DFT results

DFT-r2SCAN gives ReSi on Si(110), with segregated Ga an interface energy of 1.28 J/m².